With r2SCAN meta-GGA, we obtain for an O vacancy with added 2 H near the interface of amorphous Al2O3 on ZnO(11-20) (at a depth of 0.5 Å in amorphous Al2O3 from interface 1) (remark: one site in one model; one charge is only metastable; the glass itself may hold the carrier; the passivant doesn't stay bonded at the defect; the same calculation in HSE06 missed its lab check) a +4/+2 trap level above the ZnO valence band edge of 0.11 eV.